m-HfO2, magnesium atom occupying a hafnium lattice site, overall spin moment 0 μB when the defect charge is 0, 1 μB when it is -1 by HISS (remark: one charge is never the lowest (negative U); the carrier changes its orbital on the way; one vibration describes it poorly; the host also self-traps holes; from an extrapolated curve; such barriers missed their lab check, and real ones can be far lower) -> Marcus barrier for hole capture in charge state -1 0.25 eV
gas-phase dissociation Zr(NH2)(NMe2)⁻ → Zr(NH2)⁻ + NMe2 by ωB97M-V//ωB97X-D3(BJ) (remark: not checked against measurements) -> dissociation energy (T = 0 K) 3.74 eV
thermally activated (plasma-free) ALD of MoSi2 on tetragonal MoSi2(112) with Si termination, exposures in the order MoCl4, SiHCl3, H2, doses: 10 Pa for 2 s then 100 Pa for 10 s then 100 Pa for 10 s, with 5 s purges by a mean-field microkinetic model on rev-vdW-DF2 (worse than guessing on published processes) (remark: this model missed its lab check; some by-products' volatility is assumed; etching; that may be false, as this functional puts deposition too far uphill; the amount may depend on the film's assumed reach) -> net Mo GPC at 400 °C -0.31 atoms/nm², net Si GPC at 400 °C -0.63 atoms/nm²
the reaction N(CH3)2* → CH3NCH2* + H* on Sc/Si-terminated ScSi(010) (axes c < a < b) by r2SCAN+rVV10//rev-vdW-DF2 (remark: not checked against measurements; the program warned about an electronic state) -> reaction energy for separately adsorbed reactants and products 0.28 eV
4H-SiC, germanium atom occupying a carbon lattice site, at the 2b Wyckoff position with 4 Si nearest neighbours, average distance 1.88 Å by r²SCAN (remark: this charge state isn't settled) -> Bader charge of the Ge atom in charge state +2 -1.50 e
Si at the Σ11 (113)[1-10] symmetric tilt grain boundary in fcc Al, one solute atom per 0.93 nm² by GGA-PBEsol (remark: the same calculation in r2SCAN missed its lab check) -> segregation energy at the preferred site with respect to the substitutional position in bulk Al (negative = exothermic) -0.10 eV
Hf-substituted perovskite CaTiO3 (5 Hf on Ti sites per 8 formula units), SG P1, 1 SQS cell, unstressed, pc axes a ≤ b ≤ c by r2SCAN+rVV10 (remark: not checked against measurements; includes local shifts around the defects) -> average a-axis polar displacement of titanium atoms 0.000 Å, avg. Ti polar shift ∥ b 0.074 Å, mean polar displacement Δ_Ti along c 0.073 Å
H adatom on clean Ir(111), θ = 0.98 nm⁻² by r2SCAN+rVV10 -> net atoms-in-molecules (Bader) charge on the adsorbate -0.06 e, ΔΦ_ads -0.02 eV, adsorbate spin magnetic moment from Hirshfeld partitioning (absolute value) 0.00 μ_B
Pb2Li7 in P-3m1, r2SCAN-relaxed structure by r2SCAN + spin-orbit coupling + Boltzmann transport with a constant mean free path (remark: the same calculation in r2SCAN missed its lab check; so anisotropic that a polycrystal's value can lie far from the mean) -> n_H(295 K) from the magnitude of the mean Hall coefficient 0.689 ×10²² cm⁻³, Hall-effect mobility at 295 K per nm of carrier mean free path 3.12 cm² V⁻¹ s⁻¹
electron-impact dissociative attachment of ReO2(NH2) gas forming ReO(NH2) and O⁻ by CCSD(T)//ωB97X-D3(BJ) (remark: not checked against measurements; some of this molecule's thresholds have a large triples correction) -> thermodynamic energy threshold E_thr at 0 K 5.90 eV
amorphous mixed oxide of indium, gallium and zinc in the atomic proportions 4:1:1, In atom (bonded to 4 O and 1 H; to 5 O without the defect; 1.82 Å from the defect) at interstitial H (charge -1; as H on metal; nearest metals Zn at 1.6 Å, In at 1.8 Å, In at 3.0 Å, Ga at 3.2 Å and In at 3.2 Å) by r²SCAN (remark: not checked against measurements; a learned potential made the glass; usually not the lowest form at this charge; without the cell's charged background, about 0.2 eV higher per unit of positive charge; with the core hole its sign may differ) -> In 1s binding energy shift without final-state effects, relative to the In average in the defect-free film 0.34 eV, change in the atom's initial-state In 1s binding energy on introducing the defect -0.30 eV
SiH3(NiPr2) adsorbed on hydroxylated monoclinic ZrO2(-111), with 4.5 bridging OH per nm², coverage 0.75 per nm², intact by RPBE-D3//r2SCAN+rVV10 (remark: not checked against measurements; a bond of the surface opens) -> binding energy to the surface (negative if bound) -0.94 eV